First-principles data

crystal & space group & case & functional & calculated minimum direct band gap [eV] \\
\hline
tetragonal SrC2 & I4/mmm & -3% uniaxial strain along [110] & HSE06@PBE & 3.596 \\
cubic SrF2 & Fm-3m & - & GGA-PBE & 7.164 \\